With HSE06 on r2SCAN geometries, we obtain for a Ga atom (bonded to 4 O at 1.81 to 1.86 Å) (the higher in coupling of 2 such) in amorphous GaZnO_x (Ga/Zn = 5/1) (undefected host, quenched structure no. 4) (remark: such values missed their lab check; a learned potential made the glass) a NQCC C_Q for Ga-71 of -19.9 MHz. With r2SCAN+rVV10, we obtain for an antipolar o-HfO₂ (010) film (Pbca, freestanding, 6 cation layers thick) (indexed in a 10.0 × 5.2 × 5.0 Å basis, double-sided HF adsorption, 2 per side per 50 Å² cell) (remark: the same calculation in HSE06 missed its lab check; sensitive to the arrangement of H; the k-mesh can miss a band edge) an ionisation energy I from bulk Ev (mean of top and bottom faces) of 7.86 eV. With DD-PBE0 on HSE06 geometries, we obtain for Pt on Ge's site in rutile GeO2 (P42/mnm) (charge +1, spin 1/2, about D2h symmetry, nucleus: Ge with 6 O at 1.85 to 1.92 Å, 2.94 Å from the atom with the most spin, mean of 2 alike) (remark: the sign means little, as η is near 1) a ⁷³Ge NQCC (eQV_zz/h) of 20.7 MHz. With r2SCAN+rVV10, we obtain for single Cs atom on suspended 1H-MoS₂ monolayer with a 21.8° 5-7 tilt grain boundary having S-S bonds (at its final position after adsorption) (remark: this method missed its lab check) a distance from the sheet's mid-plane of 4.26 Å. Calculations on a w-Al₀.₆₇Sc₀.₃₃N(0001) capacitor (Mo(110) electrodes, shorted, V = 0) (8 cation planes thick, ordered alloy with zigzag chains of the rarer cation, at -2% biaxial strain, bcc Mo strained to fit the film, abrupt single-domain model, planes counted from the interface that the polarization points away from) with r2SCAN+rVV10 (remark: not checked against measurements; the electrode is strained by up to 6.3%) yield an average cation charge from Bader analysis in cation layer 1 of 2.18 e, an average cation charge from Bader analysis in cation layer 2 of 2.22 e, an average cation charge from Bader analysis in cation layer 3 of 2.22 e, an average cation charge from Bader analysis in cation layer 4 of 2.22 e, an average cation charge from Bader analysis in cation layer 5 of 2.22 e and an average cation charge from Bader analysis in cation layer 6 of 2.22 e. With HSE06 + one-dimensional multiphonon theory, we obtain for the calcium-cadmium pair (Ca_Ga–Cd_Ga) in GaN (spin magnetic moments of 1 and 0 μB in charge states -1 and -2, respectively, metastable in charge state -2) (remark: the pair isn't bound at some charges; from an extrapolated curve; other routes probably dominate; such values missed their lab check badly, and real capture can be far faster) a direct NMP hole capture cross section, 300 K, charge state -2 of 6.1e-17 cm², a direct NMP hole capture cross section, 150 K, charge state -2 of 3.7e-17 cm², a direct NMP hole capture cross section, 450 K, charge state -2 of 1.4e-16 cm², a direct multiphonon rate coefficient for hole capture at T = 300 K into the defect with initial charge q = -2 of 6.1e-10 cm³/s and an Ea(σp) near 300 K, q = -2 before capture of 0.04 eV. With GGA-PBEsol, we obtain for interfacial Pt in the coincidence cell of Cu(111) on Ta-terminated trigonal Ta₂N(0001) (Γ = 1/0.72 atoms/nm², 13:9 interface supercell, twisted by 13.9°, Ta₂N lattice strained -1.2% and -1.2%) (remark: not checked against measurements; an idealized interface, with no sites tried inside the Ta2N) an E_seg at the most favorable segregation site, relative to a substitutional site in bulk Cu (negative if bound) of -0.35 eV. Calculations on an O atom (bonded to 3 In; 3.13 Å from the defect) at interstitial H (charge +1; as a hydroxyl; nearest metals Ga at 2.3 Å, Ga at 2.4 Å, Ga at 2.7 Å, Ga at 2.8 Å and In at 2.9 Å) in amorphous InGaO_x (In/Ga = 1/1) with LAK on r2SCAN geometries (remark: such values missed their lab check; a learned potential made the glass) yield a C_Q(¹⁷O) of 5.60 MHz. Calculations on AlP:Mg (F-43m, N_Mg = 3.8×10²⁰ cm⁻³, 1.56% of Al sites) (neutral dopants arranged periodically, fixed undoped r2SCAN cell, without spin-orbit interaction) with LAK on r2SCAN geometries (remark: the same calculation in HSE06 missed its lab check) yield a computed change in the gap between the host-like VBM and CBM on doping of -0.047 eV. With rev-vdW-DF2, we obtain for the band of the antisymmetric Ru-C stretch of C bonded to O and Ru (mixed with the skeletal bend at Ru bonded to six C and O; rock of CH3 bonded to C; the lower in wavenumber of 2 such; one mode per cell) at the reacting site after the step Ru(dmbd)(CO)3 → Ru(dmbd)(CO)2* + CO (dmbd = 2,3-dimethylbutadiene) on hydroxylated α-Al₂O₃(0001) surface with 15.3 bridging OH groups per nm² (lateral cell size 1.4 nm²) (remark: not checked against measurements; the product may have lower forms) a per-cell infrared absorption intensity for light polarized normal to the surface of 0.1 km/mol. With r2SCAN with half a core hole, we obtain for an O atom (neighbours Ga at 1.84 Å (which has 4 O), Ga at 1.84 Å (5 O), In at 2.21 Å (6 O)) in amorphous multicomponent oxide with In, Ga and Zn cations in a mole ratio of 2:3:1 (pristine, quenched model 2, 1 eV broadening, energies calibrated against the measured ZnO peak) (remark: such values missed their lab check; a learned potential made the glass) a photon energy at which the O K-edge absorption cross section first reaches 0.25 Mb of 532.25 eV, an O K-edge absorption centroid position in the 528–548 eV window of 539.15 eV, a location of the 1st of 3 maxima in the O K-edge absorption cross-section of 533.9 eV, an O K-edge NEXAFS peak energy (2nd peak out of 3) of 538.1 eV and an O K-edge absorption peak energy (3rd of 3 peaks) of 540.8 eV. With r2SCAN-D4/SMD//B3LYP-D4, we obtain for the cleavage of the W–O bond by aqueous H₂PO₄⁻ in the WO₂(OH)-OWO₂OH cluster model of WO₃ (pathway with the entering group first bound to the metal, at 1 M etchant with 3 more explicit waters) (remark: this method missed its lab check; includes the metal's uptake of water; the metal may hold too few waters; forms with a further bridge, which can be much lower, were left out) a Gibbs free energy of the reactant complex relative to the separated reactants at 25 °C of -67.4 kJ/mol, a G_rel of the 1st TS (forming W–O bond, 25 °C, zero at separated reactants) of -55.8 kJ/mol, a Gibbs free energy of the first intermediate (bond intact, new non-water ligand on the metal) relative to the separated reactants at 25 °C of -81.5 kJ/mol, a ΔG‡(TS2) with respect to the separated reactants for W–O bond formation at 25 °C of -59.8 kJ/mol, a ΔG(separated reactants → Int2) at 25 °C, with the bond still intact and a new ligand other than water on the metal of -76.2 kJ/mol and a Gibbs energy ΔG of the W–O bond-breaking transition state TS3 at 25 °C referenced to infinitely separated reactants of -36.7 kJ/mol. With r2SCAN-D4//ωB97X-D3(BJ), we obtain for the gas-phase ion-pair formation e⁻ + Mo(NMe2)2 → Mo(NMe2)⁻ + NMe2⁺ (rearranged) + e⁻ (remark: not checked against measurements) an Eth (thermochemical, 0 K) of 8.62 eV. With ωB97M-V/SMD//B3LYP-D4, we obtain for the second transition structure in the aqueous cleavage of the silicon-silicon bond of Si(OH)₃-SiH(SiH₃)₂ (a cluster model of silicon) by water (3 further explicit waters, in pure water, associative path; at this point: Si-Si breaks and H transfer) a WBI of the Si–Si bond to the leaving group of 0.38, a partial charge on the central Si from IAO population analysis of 1.79 e and an IAO atomic charge on the departing Si atom of -0.38 e. Calculations on a 6-layer stack of BN in Ab Bc Ab Bc Ca Bc stacking (registry given bottom first, anions in caps) with HSE06 on r2SCAN+rVV10 geometries (remark: not checked against measurements) yield a share of the CBM partial charge density in layer 5 from the bottom of 45 % and a share of the CBM partial charge density in layer 6 from the bottom of 8 %. With RPBE, we obtain for Mn5 on θ-TaN(0001) terminated by a full NH layer in place of the next N (non-reacted adsorption configuration) (remark: the same calculation in r2SCAN+rVV10 missed its lab check; rests on an intact structure that is metastable against reacting with the surface; an idealized termination; the flat form isn't level) an energy change on going from the flat-lying to the heaped or upright form of -1.75 eV.